Within PBE+D3(BJ), Nb2W2S7Se [P3m1] (+3% uniaxial strain along [1-100]) is found to have an average Poisson strain of -0.516 %.